compound & space group & case & method & remark & result \\
\hline
nickel monosilicide & Pnma & fluorine atoms randomly occupying silicon lattice sites, Si-site fraction 6%, overall site fraction 3.1/100 & PBEsol & a cell changed shape, which a film might not allow & g(EF), electronic density of states per atom at the Fermi level 0.29 states/(eV atom) \\
copper & Fm-3m & titanium atoms randomly occupying copper lattice sites, c = 5.8/100 per lattice site & LDA on PBEsol geometries & - & g(EF), electronic density of states per atom at the Fermi level 0.43 states/(eV atom) \\
IrAl & Pm-3m & chlorine atoms randomly occupying iridium lattice sites, Ir-site fraction 24%, overall site fraction 11.8/100 & PBEsol & the lattice partly rebuilt itself on relaxing; a cell changed shape, which a film might not allow; not fully relaxed & g(EF), electronic density of states per atom at the Fermi level 0.25 states/(eV atom) \\
iridium & Fm-3m & ruthenium atoms randomly occupying iridium lattice sites, c = 5.8/100 per lattice site & PBEsol & - & g(EF), electronic density of states per atom at the Fermi level 0.87 states/(eV atom) \\
elemental tantalum & Im-3m & ruthenium atoms randomly occupying tantalum lattice sites, c = 12.0/100 per lattice site & r2SCAN on PBEsol geometries & - & g(EF), electronic density of states per atom at the Fermi level 0.88 states/(eV atom) \\
Co & P63/mmc & free-standing 0.79 nm thick (0001) film, 4 atomic layers, with 9.6 H atoms/nm² adsorbed in an ordered layer on the top face & PBEsol & - & density of states at the Fermi energy per conductor atom 1.17 states/(eV atom) \\
platinum & Fm-3m & freestanding 0.68 nm thick membrane with (111) surface orientation, made, 3 atomic layers thick, top surface covered by an ordered oxygen overlayer at 7.5 atoms nm⁻² & r2SCAN on rescaled PBEsol geometries & - & density of states at the Fermi energy per conductor atom 1.15 states/(eV atom) \\
dinickel silicide & Pnma & freestanding 0.37 nm thick membrane with (010) surface orientation, made, thickness of 2 atomic planes & RPBE on rescaled r2SCAN geometries & - & g(EF), electronic density of states per atom at the Fermi level 1.06 states/(eV atom) \\
titanium & P6₃/mmc & unsupported Ø 0.58 nm nanowire with [0001] axial orientation, made, 7-atom repeat unit & RPBE on rescaled r2SCAN geometries & partly reconstructed from the ideal cut; a lower magnetic state may have been missed & broadened density of states at the Fermi level (EF in the band gap) 0.778 states/(eV atom) \\
Pd2Al3 & P-3m1 & free-standing 0.44 nm diameter [0001] nanowire, 5 atoms per repeat, as Al3Pd2 & r2SCAN & - & g(EF), electronic density of states per atom at the Fermi level 0.273 states/(eV atom) \\
ruthenium monoaluminide & Pm-3m & Al lattice sites left vacant at random, starting from ferromagnetic order, with defects on 6% of aluminum positions, or 2.8 out of 100 sites in the crystal & PBEsol & relaxed without spin & g(EF), electronic density of states per atom at the Fermi level 0.84 states/(eV atom) \\
aluminium & Fm-3m & rhenium atoms randomly occupying aluminum lattice sites, c = 2.9/100 per lattice site & LDA on PBEsol geometries & - & g(EF), electronic density of states per atom at the Fermi level 0.39 states/(eV atom) \\
Rh & Fm-3m & randomly placed Sb atoms on Rh sites, 2.9 per 100 lattice sites & LDA on PBEsol geometries & - & g(EF), electronic density of states per atom at the Fermi level 1.2 states/(eV atom) \\
titanium trialuminide & I4/mmm & titanium atoms randomly occupying aluminum lattice sites, D022 structure, 3.1 per 100 lattice sites (4% of the Al sites), ferromagnetic starting moments & PBEsol & relaxed without spin & g(EF), electronic density of states per atom at the Fermi level 0.50 states/(eV atom) \\
zirconium disilicide & Cmcm & unsupported Ø 0.83 nm nanowire with [100] axial orientation, made, modeled as a periodic Zr₄Si₈ cell of 12 atoms & r2SCAN & partly reconstructed from the ideal cut & g(EF), electronic density of states per atom at the Fermi level 0.233 states/(eV atom) \\
Mo₃Al & Pm-3n & unsupported Ø 0.81 nm nanowire with [110] axial orientation, made, modeled as a periodic Al₆Mo₁₈ cell of 24 atoms & r2SCAN & magnetic here, unlike the bulk, perhaps spuriously; functionals differ widely on its moments; its moments gain little, and may vanish with more k-points & g(EF), electronic density of states per atom at the Fermi level 0.716 states/(eV atom) \\
elemental ruthenium & P6₃/mmc & germanium atoms randomly occupying ruthenium lattice sites, c = 6.2/100 per lattice site & LDA on PBEsol geometries & - & g(EF), electronic density of states per atom at the Fermi level 0.81 states/(eV atom) \\
zirconium trialuminide & I4/mmm & freestanding 2 nm thick membrane with (101) surface orientation, made, D023, 41 atomic planes, Al on top and bottom, termination cut 0.49 Å over the next Al layer & r2SCAN & - & g(EF), electronic density of states per atom at the Fermi level 0.424 states/(eV atom) \\
palladium monosilicide & Pnma & freestanding 1.21 nm thick membrane with (010) surface orientation, made, thickness of 7 atomic planes & r2SCAN & - & g(EF), electronic density of states per atom at the Fermi level 0.345 states/(eV atom) \\
cobalt monosilicide & P2₁3 & randomly distributed O interstitials, 12.0 per 100 host sites, ferromagnetic initial configuration & LDA on PBEsol geometries & a cell changed shape, which a film might not allow; not fully relaxed & g(EF), electronic density of states per atom at the Fermi level 0.47 states/(eV atom) \\
tungsten monocarbide & P-6m2 & freestanding 1.28 nm thick membrane with (0001) surface orientation, made, 9-atomic-layer slab, W termination on both surfaces, ordered O overlayer adsorbed on the upper one at a coverage of 6.8 atoms/nm² & r2SCAN & - & density of states at the Fermi energy per conductor atom 0.174 states/(eV atom) \\
nickel monoaluminide & Pm-3m & copper atoms randomly occupying nickel lattice sites, Ni-site fraction 50%, overall site fraction 25.0/100 & r2SCAN on PBEsol geometries & - & g(EF), electronic density of states per atom at the Fermi level 0.21 states/(eV atom) \\
amorphous Ru48W12C40 & - & melt-quenched & PBEsol & some light atoms bonded to each other; a learned potential made the glass & electronic DOS N(εF) per atom 0.58 states/(eV atom) \\
VSi2 & P6222 & free-standing 0.41 nm thick (10-11) film, 9 atomic layers, both faces Si-terminated and cut 0.60 Å above the next Si layer & PBEsol on rescaled r2SCAN geometries & - & g(EF), electronic density of states per atom at the Fermi level 0.517 states/(eV atom) \\